Task: estimate the transition-state theory on HSE06-D3(BJ)//r²SCAN+rVV10 result for (tert-butyl)phosphine adsorbed on dried amorphous SiO2 with 1.4 × 10¹⁴ free OH/cm² and strained, exposed surface Si (1.45 nm² supercell) (remark: not checked against measurements; one patch of a glass that a learned potential made; the slab has a lower form).
Answer: Arrhenius E_a for molecular desorption at 250 °C 1.23 eV, decadic logarithm of the molecular desorption rate constant in s⁻¹ at 150 °C 2.7, decadic logarithm of the molecular desorption rate constant in s⁻¹ at 250 °C 5.5, decadic logarithm of the molecular desorption rate constant in s⁻¹ at 350 °C 7.4 and decadic logarithm of the molecular desorption rate constant in s⁻¹ at 450 °C 8.8